Computed values

bare silicon (001) surface with a 2×1 reconstruction, band of the Ge-Si stretch of SiH bonded to two Cl and Ge (mixed with the skeletal bend at SiH bonded to two Cl and Ge; one mode per cell) at the reacting site after the step SiH2Cl2(g) → SiHCl2* + H* (at the two atoms of one dimer (bare Ge and bare Ge)), 2.4 nm² cell by rev-vdW-DF2 (remark: the product may have lower forms) -> avg. bond length (stretching bonds) 2.372 Å
hydroxyl-terminated α-Al2O3(0001) (15.3 μ-OH/nm²), band of the O-Si stretch of SiH2 bonded to Cl and O (one mode per cell) at the reacting site after the step O-H* + SiH2Cl2 → O-SiH2Cl* + HCl, 1.4 nm² cell by rev-vdW-DF2 (remark: the product may have lower forms) -> avg. bond length (stretching bonds) 1.626 Å